gaseous CH2=CMeCOOMe, name: methyl methacrylate / PBE0-D3(BJ)//ωB97X-D3(BJ) / vertical ionization energy 9.79 eV / adiabatic ionization energy 9.20 eV
gaseous NiMe2, name: dimethylnickel / ωB97M-V//ωB97X-D3(BJ) (remark: not checked against measurements; a ground state's spin is unsure; spin-contaminated) / vertical ionization energy 8.77 eV
gaseous SiEt(NMe2)2, name: bis(dimethylamido)(ethyl)silicon / PBE0-D3(BJ)//ωB97X-D3(BJ) (remark: not checked against measurements) / vertical ionization energy 6.28 eV / adiabatic ionization energy 5.16 eV / vertical electron affinity 0.06 eV / adiabatic electron affinity 0.84 eV / anion vertical detachment energy 1.42 eV
gaseous Ti(OEt)3, name: triethoxotitanium / ωB97M-V//ωB97X-D3(BJ) (remark: not checked against measurements) / vertical ionization energy 6.92 eV / adiabatic ionization energy 6.59 eV / adiabatic electron affinity 0.12 eV / anion vertical detachment energy 0.22 eV
gaseous TiEtCl2, name: dichloro(ethyl)titanium / CCSD(T)//ωB97X-D3(BJ) (remark: not checked against measurements) / vertical ionization energy 7.73 eV / adiabatic ionization energy 7.51 eV / vertical electron affinity 0.78 eV / adiabatic electron affinity (the anion is rearranged) 1.33 eV / anion vertical detachment energy (the anion is rearranged) 1.83 eV
gaseous IrMe(CO), name: carbonyl(methyl)iridium / CCSD(T)//ωB97X-D3(BJ) (remark: not checked against measurements) / vertical ionization energy 8.15 eV / adiabatic ionization energy 8.09 eV / vertical electron affinity 0.82 eV / anion vertical detachment energy 2.85 eV
gaseous Ta(allyl)Cl4, name: (allyl)tetrachlorotantalum / B2GP-PLYP-D3(BJ)//ωB97X-D3(BJ) (remark: not checked against measurements) / vertical ionization energy 9.34 eV / adiabatic ionization energy (the cation is rearranged) 8.35 eV / vertical electron affinity 1.95 eV / adiabatic electron affinity 2.36 eV / anion vertical detachment energy 2.73 eV
gaseous InCl2Br, name: bromodichloroindium / B2GP-PLYP-D3(BJ)//ωB97X-D3(BJ) (remark: not checked against measurements) / vertical ionization energy 11.13 eV / adiabatic ionization energy 10.59 eV / vertical electron affinity 1.22 eV / adiabatic electron affinity 2.43 eV / anion vertical detachment energy 3.42 eV
gaseous SnCl(NMe2), name: chloro(dimethylamido)tin / CCSD(T)//ωB97X-D3(BJ) (remark: not checked against measurements) / vertical ionization energy 8.57 eV / vertical electron affinity 0.50 eV / adiabatic electron affinity 0.84 eV / anion vertical detachment energy 1.48 eV
gaseous OsBr2, name: osmium dibromide / CCSD(T)//ωB97X-D3(BJ) (remark: not checked against measurements) / vertical ionization energy 9.02 eV / adiabatic ionization energy 9.01 eV / vertical electron affinity 2.80 eV / adiabatic electron affinity 2.85 eV / anion vertical detachment energy 2.89 eV
gaseous V(OiPr)2, name: diisopropoxovanadium / ωB97M-V//ωB97X-D3(BJ) (remark: not checked against measurements) / vertical ionization energy 7.10 eV / adiabatic ionization energy 6.88 eV / vertical electron affinity 0.36 eV / adiabatic electron affinity 0.44 eV / anion vertical detachment energy 0.44 eV
gaseous RhF(OH), name: fluoro(hydroxo)rhodium / r2SCAN-D4//ωB97X-D3(BJ) (remark: not checked against measurements) / vertical ionization energy 9.75 eV / adiabatic ionization energy 9.64 eV / vertical electron affinity 2.08 eV / adiabatic electron affinity 2.24 eV / anion vertical detachment energy 2.40 eV